{"formula": "monoclinic ZrO2(-111) hydroxylated to 4.5 bridged OH groups/nm²", "case": "surface O atom (bonded to 3 Zr, and to Zr of the adsorbate; 0.9 Å below the adsorbate-free surface's top heavy atom) beside the adsorbed product of the step O-Zr(NMe2)3* + O3 → O-Zr(NMe2)2(NMeCH2-OOOH)* (earlier: Zr(NMe2)4 binds at O-H and loses NMe2 as HNMe2), adsorbate coverage of 0.75 per nm²", "xc": "r²SCAN+rVV10", "remark": "the product may have lower forms", "O-Zr bond length (min) [Å]": 2.21, "O-Zr bond length (max) [Å]": 2.34, "O(surface)-Zr(adsorbate) bond distance [Å]": 2.20}